Computed values

* AlGa₂P₃ (space group I4̄m2, no. 119): r2SCAN+D3(BJ) computed smallest direct gap 2.107 eV